formula & space group & method & result \\
\hline
RbAgUSe$_3$ & Cmcm & r2SCAN+rVV10 & magnetic moment 0.33 μB per atom \\
Ra2MgPuO6 & Fm-3m & r2SCAN+U & energy above hull 0.0 meV/atom; density 8.94 g/cm³ \\
HfTi$_2$Al & Cmcm & r²SCAN & interband ε2 (3 eV) 16; interband ε2 (5 eV) 7.4 \\
La$_4$IrSe$_2$S & P2/m & r2SCAN+rVV10 & reflectance (450 nm) 32 %; reflectance (550 nm) 24 %; reflectance (633 nm) 20 %; reflectance (650 nm) 22 % \\
TlInS$_2$ & R$\bar{3}$m & r²SCAN & electrons per atom (filled shells, S 3p) 4.7; band centre from the valence band top (filled shells, S 3p) -2.62 eV \\
ZnCoCm$_2$O$_6$ & R$\bar{3}$ & r2SCAN+U & formation energy -2.45 eV per atom \\
TiNi$_3$Zn$_2$ & P4/mmm & r²SCAN & bulk modulus 169 GPa \\
CoBe$_4$Ga & F$\bar{4}$3m & r²SCAN & field gradient Vzz (Co) 0.00 ×10²¹ V/m²; field gradient Vzz (Be) -0.24 ×10²¹ V/m²; field gradient's asymmetry (Be) 0.00; quadrupole coupling size (Be) 0.302 MHz; highest NQR line (Be) 0.151 MHz; field gradient Vzz (Ga) 0.00 ×10²¹ V/m² \\